Computed values

compound, system, method, remark, result
reduced-density amorphous InGaZnO4 (ρ = 4.75 g cm⁻³), "O atom (bonded to 2 In, 1 Ga and 1 Zn; 2.71 Å from the defect) at an O vacancy holding one H (charge -1; as H on metal; the missing O was bonded to 2 In, 1 Ga and 1 Zn; nearest metals Ga at 1.7 Å, Zn at 2.6 Å, In at 2.6 Å, In at 3.0 Å and Zn at 3.4 Å)", LAK on r²SCAN geometries, "such values missed their lab check; a learned potential made the glass; it may ionize in a larger cell; metals trap two of the electrons, and in HSE06 such forms are almost never as stable as charge +1; includes a lasting rearrangement of the glass; the sign means little, as η is near 1", C_Q(¹⁷O) -2.46 MHz
"H-covered Si0.5Ge0.5(001)-2×1, strained to the lattice of Si (−2.0%)", "reaction H* + H* → H2(g) (recombinative desorption) at neighbouring atoms of two dimers in one row (Ge-H and Ge-H), 2.36 nm² cell", HSE06-D3(BJ)//r²SCAN+rVV10, not checked against measurements; one random arrangement of the alloy, reaction energy including product desorption 1.81 eV; surface reaction energy excluding product desorption 1.74 eV; desorption energy of the volatile product 0.08 eV